DFT results

We ran HSE06 on PtFeTi$_2$Sb$_2$ (110) [I$\bar{4}$2d] (8.5-Å-thick slab) and found that its average distance from each atom to its closest neighbor is 2.432 Å, its slab thickness d between the centres of the outermost atoms is 7.069 Å and its smallest interatomic separation is 2.196 Å.
We ran r2SCAN on PtSbAs (001) [P2$_1$3] (12.4-Å-thick slab) and found that its average distance from each atom to its closest neighbor is 2.525 Å, its slab thickness d between the centres of the outermost atoms is 10.86 Å and its smallest interatomic separation is 2.433 Å.
We ran r2SCAN on NiHfSi (10$\bar{1}$1) [R$\bar{3}$m] (7.0-Å-thick slab) and found that its average distance from each atom to its closest neighbor is 2.396 Å, its slab thickness d between the centres of the outermost atoms is 6.046 Å and its smallest interatomic separation is 2.224 Å.
We ran r2SCAN on NiPt$_2$Ge$_4$ (11$\bar{2}$0) [R$\bar{3}$m] (9.8-Å-thick slab) and found that its average distance from each atom to its closest neighbor is 2.412 Å and its slab thickness d between the centres of the outermost atoms is 8.400 Å.
We ran r2SCAN on the (0001) surface of Sc4Pd2Al [R-3m] (7.3 Å film) and found that its average distance from each atom to its closest neighbor is 2.797 Å, its slab thickness d between the centres of the outermost atoms is 5.671 Å and its smallest interatomic separation is 2.769 Å.
We ran HSE06 on NaCl-type strontium monosulfide (110) (6.3-Å-thick slab) and found that its average distance from each atom to its closest neighbor is 2.956 Å, its slab thickness d between the centres of the outermost atoms is 4.186 Å and its smallest interatomic separation is 2.923 Å.
When a sheet of Ti2Te2P [R-3m] (3 layers) is calculated with r2SCAN+D3(BJ), the average distance from each atom to its closest neighbor is 2.592 Å, the thickness t measured between outermost atomic centres is 25.50 Å and the mean spacing of neighbouring layers is 9.611 Å.
We ran PBEsol on Pt$_6$Cr$_2$B (111) [Fm$\bar{3}$m] (4.6-Å-thick slab) and found that its average distance from each atom to its closest neighbor is 2.229 Å, its slab thickness d between the centres of the outermost atoms is 2.574 Å and its smallest interatomic separation is 2.116 Å.
When the (100) surface of VHfTaC3 [I4mm] (7.8 Å film) is calculated with r2SCAN, the average distance from each atom to its closest neighbor is 2.080 Å, the slab thickness d between the centres of the outermost atoms is 6.384 Å and the smallest interatomic separation is 1.979 Å.
When HgMnSe$_2$ (11$\bar{2}$0) [R$\bar{3}$m] (8.4-Å-thick slab) is calculated with r2SCAN, the average distance from each atom to its closest neighbor is 2.625 Å, the slab thickness d between the centres of the outermost atoms is 7.414 Å and the smallest interatomic separation is 2.358 Å.
We ran HSE06 on the (100) face of strontium zincate (SrZnO$_2$) [Pnma] (8.7-Å-thick slab) and found that its average distance from each atom to its closest neighbor is 2.027 Å, its slab thickness d between the centres of the outermost atoms is 9.486 Å and its smallest interatomic separation is 1.828 Å.
When a (010) thin film of CoFe$_3$Mn (thickness ≈ 8 Å, indices referred to the ordered cell, Ni substituted for the outermost Mn) is calculated with PBEsol, the average distance from each atom to its closest neighbor is 2.371 Å, the thickness t measured between outermost atomic centres is 5.929 Å and the substituent–host nearest-neighbor distance in the film is 2.370 Å.
We ran r2SCAN on NiBaGe (001) [Cmce] (3.9-Å-thick slab) and found that its average distance from each atom to its closest neighbor is 2.566 Å, its slab thickness d between the centres of the outermost atoms is 2.825 Å and its smallest interatomic separation is 2.191 Å.
When ErCsS$_2$ (11$\bar{2}$0) [R$\bar{3}$m] (8.1-Å-thick slab) is calculated with PBEsol, the average distance from each atom to its closest neighbor is 2.809 Å, the slab thickness d between the centres of the outermost atoms is 6.829 Å and the smallest interatomic separation is 2.555 Å.
We ran HSE06 on GaCdCuS$_3$ (010) [Cm] (3.8-Å-thick slab) and found that its average distance from each atom to its closest neighbor is 2.253 Å, its slab thickness d between the centres of the outermost atoms is 2.688 Å and its smallest interatomic separation is 2.193 Å.
We ran r2SCAN on GaMg (11$\bar{2}$0) [P$\bar{6}$m2] (7.9-Å-thick slab) and found that its average distance from each atom to its closest neighbor is 2.722 Å, its slab thickness d between the centres of the outermost atoms is 5.993 Å and its smallest interatomic separation is 2.619 Å.
When the (11-20) surface of Al [R-3m] (11.4 Å film) is calculated with r2SCAN, the average distance from each atom to its closest neighbor is 2.752 Å, the slab thickness d between the centres of the outermost atoms is 9.800 Å and the smallest interatomic separation is 2.702 Å.
We ran r2SCAN on Sn$_4$Pt$_2$Mn (10$\bar{1}$1) [R$\bar{3}$m] (11.1-Å-thick slab) and found that its average distance from each atom to its closest neighbor is 2.691 Å, its slab thickness d between the centres of the outermost atoms is 9.850 Å and its smallest interatomic separation is 2.637 Å.
We ran r2SCAN on Cu$_2$Mg$_2$Ca (100) [I4/mmm] (6.2-Å-thick slab) and found that its average distance from each atom to its closest neighbor is 2.626 Å, its slab thickness d between the centres of the outermost atoms is 4.345 Å and its smallest interatomic separation is 2.351 Å.
When the (10-10) surface of GaF3 [R-3c] (7.2 Å film) is calculated with HSE06, the average distance from each atom to its closest neighbor is 1.796 Å, the slab thickness d between the centres of the outermost atoms is 8.571 Å and the smallest interatomic separation is 1.705 Å.
When AlGa$_2$Ca$_4$ (0001) [R$\bar{3}$m] (16.7-Å-thick slab) is calculated with r2SCAN, the average distance from each atom to its closest neighbor is 3.152 Å, the slab thickness d between the centres of the outermost atoms is 14.87 Å and the smallest interatomic separation is 3.116 Å.
When Ga$_3$BNAs$_3$ (010) [Cm] (3.7-Å-thick slab) is calculated with r2SCAN, the average distance from each atom to its closest neighbor is 1.950 Å, the slab thickness d between the centres of the outermost atoms is 2.982 Å and the smallest interatomic separation is 1.421 Å.
When CoFe$_7$ (11$\bar{2}$0) [P$\bar{6}$m2] (4.9-Å-thick slab) is calculated with PBEsol (remark: doubtful), the average distance from each atom to its closest neighbor is 2.278 Å, the slab thickness d between the centres of the outermost atoms is 3.489 Å and the smallest interatomic separation is 2.244 Å.
We ran r2SCAN on Pd$_2$CaSb (001) [Pnma] (9.1-Å-thick slab) and found that its average distance from each atom to its closest neighbor is 2.725 Å, its slab thickness d between the centres of the outermost atoms is 8.188 Å and its smallest interatomic separation is 2.559 Å.
When the (100) surface of Mg4Rh3Cu [I4/mmm] (10.9 Å film) is calculated with r2SCAN, the average distance from each atom to its closest neighbor is 2.623 Å, the slab thickness d between the centres of the outermost atoms is 9.040 Å and the smallest interatomic separation is 2.559 Å.
When HgBeS$_2$ (100) [Pna2$_1$] (9.6-Å-thick slab) is calculated with HSE06, the average distance from each atom to its closest neighbor is 2.158 Å, the slab thickness d between the centres of the outermost atoms is 8.078 Å and the smallest interatomic separation is 1.986 Å.
We ran PBEsol on Co$_6$VGe$_6$ (10$\bar{1}$1) [P6/mmm] (11.2-Å-thick slab) and found that its average distance from each atom to its closest neighbor is 2.367 Å, its slab thickness d between the centres of the outermost atoms is 10.09 Å and its smallest interatomic separation is 2.242 Å.
We ran r2SCAN on BiSnAu$_2$ (100) [Pmmn] (8.8-Å-thick slab) and found that its average distance from each atom to its closest neighbor is 2.815 Å, its slab thickness d between the centres of the outermost atoms is 6.600 Å and its smallest interatomic separation is 2.759 Å.
We ran PBEsol on PtCoFe (100) [I4mm] (6.7-Å-thick slab) and found that its average distance from each atom to its closest neighbor is 2.395 Å, its slab thickness d between the centres of the outermost atoms is 5.268 Å and its smallest interatomic separation is 2.255 Å.
We ran r2SCAN on SnPb$_4$S$_2$Se$_3$ (010) [Cm] (4.2-Å-thick slab) and found that its average distance from each atom to its closest neighbor is 2.735 Å, its slab thickness d between the centres of the outermost atoms is 2.229 Å and its smallest interatomic separation is 2.630 Å.
When In$_5$PtY$_3$ (10$\bar{1}$0) [P$\bar{6}$2m] (6.4-Å-thick slab) is calculated with r2SCAN, the average distance from each atom to its closest neighbor is 2.900 Å, the slab thickness d between the centres of the outermost atoms is 4.978 Å and the smallest interatomic separation is 2.811 Å.
When Au$_3$V (100) [P4/nmm] (6.2-Å-thick slab) is calculated with r2SCAN, the average distance from each atom to its closest neighbor is 2.590 Å, the slab thickness d between the centres of the outermost atoms is 5.317 Å and the smallest interatomic separation is 2.165 Å.